When TiFeZn$_4$ (#216) is calculated with r2SCAN, the ε″ (interband, 0.5 eV) is 33, the ε″ (interband, 0.75 eV) is 29, the ε″ (interband, 1 eV) is 43, the ε″ (interband, 1.25 eV) is 45, the ε″ (interband, 1.5 eV) is 40 and the ε″ (interband, 2 eV) is 21.
We ran r2SCAN+U on Cs$_2$UOBr$_5$ (#107) and found that its energy above the convex hull is 27 meV/atom and its D$_{calc}$ is 4.51 g cm⁻³.
When RbZnAuSe$_2$ (#67) is calculated with r2SCAN+rVV10, the Se 4p orbital occupancy per atom is 5.0 and the occupied Se 4p band centre relative to the VBM is -2.81 eV.
When Mg$_2$Rh$_5$AgB$_2$ (#127) is calculated with r2SCAN, the ρλ product along the least favorable axis is 36.9 ×10⁻¹⁶ Ω m².
We ran r2SCAN+rVV10 shifted to the HSE06 gap on Rb3Ac3PuS8 (R-3m) and found that its long-wavelength index of refraction is 2.06, its high-frequency dielectric constant is 4.22, its refractive index n (λ = 589 nm) is 2.19, its birefringence in the long-wavelength limit is 0.159, its Δn at 589 nm is 0.255 and its optical absorption edge at 1 μm⁻¹ (direct transitions only) is 2.19 eV.
When Zr3ZnAl (Cmcm) is calculated with r2SCAN, the reflectance at a wavelength of 450 nm is 58 %, the reflectance at a wavelength of 550 nm is 61 %, the reflectance at a wavelength of 633 nm is 58 % and the reflectance at a wavelength of 650 nm is 58 %.
When La$_2$RhPt$_3$Al$_4$ (#115) is calculated with r2SCAN, the ρλ product along the least favorable axis is 30.0 ×10⁻¹⁶ Ω m².
When YSc$_2$HfN$_4$ (#10) is calculated with r2SCAN, the real part of the relative permittivity at 633 nm is 1.3 and the imaginary part of the dielectric function at 633 nm is 0.43.
When Y2Zn3Sn (Fmmm) is calculated with r2SCAN, the EFG V$_{zz}$ (Sn) is 2.14 ×10²¹ V/m² and the Sn-site field-gradient asymmetry parameter is 0.23.
We ran r2SCAN+rVV10 on C$_8$H$_{16}$Cl$_5$NbO$_2$ (#2) and found that its Nb 4d orbital occupancy per atom is 2.9, its occupied Nb 4d band centre relative to the VBM is -2.87 eV, its H 1s orbital occupancy per atom is 0.7, its occupied H 1s band centre relative to the VBM is -4.78 eV, its C 2p orbital occupancy per atom is 3.0 and its occupied C 2p band centre relative to the VBM is -4.25 eV.
We ran r2SCAN on FeAl$_2$ (#70) and found that its ratio of bulk modulus to shear modulus is 1.41, its longitudinal wave velocity is 7.05 km s⁻¹, its shear wave velocity is 4.26 km s⁻¹, its average elastic wave velocity v$_m$ is 4.71 km s⁻¹, its Debye temperature (Θ$_D$) is 595 K and its minimum lattice thermal conductivity is 1.6 W/(m K).
When BiInSn$_2$Se$_5$ (#36) is calculated with r2SCAN+rVV10, the electron effective mass along the a axis is 0.17 mₑ, the b-axis electron effective mass is 0.62 mₑ and the electron effective mass along c is 0.71 mₑ.
When Pt$_2$SnSb (#187) is calculated with r2SCAN, the bandwidth of hyperbolic dispersion is 0.00 eV and the average interband ε₂ between 800 and 2500 nm is 34.
When Ba(BrO$_3$)$_2$ (#15) is calculated with HSE06, the calculated E$_g$ (direct) is 6.02 eV and the calculated band-gap energy (incl. SOC) is 5.99 eV.
We ran r2SCAN on MnFe$_2$Pt$_5$ (#65) and found that its Mn-3d N(E$_F$) per eV per Mn atom is 0.24, its Fe-3d N(E$_F$) per eV per Fe atom is 0.97 and its Pt-5d N(E$_F$) per eV per Pt atom is 0.28.
When C$_7$H$_{16}$ClNO$_4$ (#4) is calculated with r2SCAN+rVV10, the electron effective mass m$_n$* (density of states) is 2.7 mₑ, the N$_C$ (300 K) is 1.1e+20 cm^-3, the energy separation to the next conduction band is 0.38 eV, the hole mass is 11 mₑ, the effective hole mass for density of states calculations is 15 mₑ and the hole effective density of states (Nv) at 300 K is 1.4e+21 cm^-3.
When La$_8$CoIrPt$_2$ (#10) is calculated with r2SCAN, the La-5d N(E$_F$) per eV per La atom is 0.75, the La-4f N(E$_F$) per eV per La atom is 0.073, the Co-3d N(E$_F$) per eV per Co atom is 0.21, the Ir-5d N(E$_F$) per eV per Ir atom is 0.094 and the Pt-5d N(E$_F$) per eV per Pt atom is 0.078.
We ran r2SCAN on orthorhombic Ba$_2$SiO$_4$ (#62) and found that its E$_g$ (r2SCAN, no SOC) is 5.40 eV.
When BiNpCl$_6$ (#148) is calculated with r2SCAN+rVV10, the net magnetization is 0.50 μB per atom.
We ran r2SCAN+rVV10 on AuTa$_2$S$_6$ (#12) and found that its d$_{NN}$(Au–S) is 2.40 Å and its d$_{NN}$(Ta–S) is 2.48 Å.
When ordered SrAg$_2$Ga$_{0.5}$Al$_{1.5}$ (#115) is calculated with r2SCAN, the ε″ (interband, 0.5 eV) is 86, the ε″ (interband, 0.75 eV) is 48, the ε″ (interband, 1 eV) is 28, the ε″ (interband, 1.25 eV) is 25, the ε″ (interband, 1.5 eV) is 22 and the ε″ (interband, 2 eV) is 11.
We ran r2SCAN on Mg3Cu4Ga2 (C2/m) and found that its cell volume per atom is 16.0 A^3/atom.
We ran r2SCAN on PdIn (C2/m) and found that its Pd 4d orbital occupancy per atom is 9.3, its occupied Pd 4d band center relative to the Fermi level is -3.14 eV, its In 5s orbital occupancy per atom is 1.1, its occupied In 5s band center relative to the Fermi level is -5.88 eV, its In 5p orbital occupancy per atom is 1.9 and its occupied In 5p band center relative to the Fermi level is -3.42 eV.
When Rb$_3$AgF$_8$ (#186) is calculated with HSE06, the calculated energy band gap is 0.00 eV.
We ran r2SCAN on TlBa$_2$Cu$_2$CmO$_7$ (#25) and found that its cell volume per atom is 14.7 A^3/atom.
We ran r2SCAN on Cu4AuSi (Imma) and found that its unscreened free-carrier plasma energy ħω_p is 6.95 eV, its minimum Drude plasma frequency over polarization directions is 5.89 eV, its lowest plasmon energy ħω_pl is 14.38 eV, its plasmonic quality factor −ε$_1$/ε$_2$ at 633 nm is 1.4, its solar absorptance α$_s$ (opaque) is 23 % and its daylight transmittance of a 10 nm film is 32 %.
When ZrNiB$_4$ (#65) is calculated with r2SCAN, the average interband ε₂ between 800 and 2500 nm is 33.
We ran r2SCAN on ordered Hf$_{0.75}$Ti$_{0.25}$C (#65) and found that its C$_{11}$ is 499 GPa, its C$_{12}$ is 113 GPa, its C$_{13}$ is 124 GPa, its C$_{22}$ is 514 GPa, its C$_{23}$ is 113 GPa and its C$_{33}$ is 500 GPa.
When Y$_2$ScZrBi$_4$ (#10) is calculated with r2SCAN+rVV10, the ε″ (interband, 0.5 eV) is 8.5, the ε″ (interband, 0.75 eV) is 10, the ε″ (interband, 1 eV) is 11, the ε″ (interband, 1.25 eV) is 11, the ε″ (interband, 1.5 eV) is 13 and the ε″ (interband, 2 eV) is 17.
We ran r2SCAN+rVV10 on BaAl$_2$Se$_2$S$_2$ (#66) and found that its C$_{44}$ is 17.4 GPa, its C$_{55}$ is 21.0 GPa and its C$_{66}$ is 22.0 GPa.
When Sr$_2$BiScO$_6$ (#14) is calculated with r2SCAN shifted to the HSE06 gap, the long-wavelength index of refraction is 2.02, the high-frequency dielectric constant is 4.08, the refractive index n (λ = 589 nm) is 2.08, the birefringence in the long-wavelength limit is 0.011, the Δn at 589 nm is 0.012 and the Abbe number V$_d$ is 24.
When Pd5Bi4 (I4/m) is calculated with r2SCAN, the electronic density of states at the Fermi level N(E$_F$) is 0.51 per eV per atom.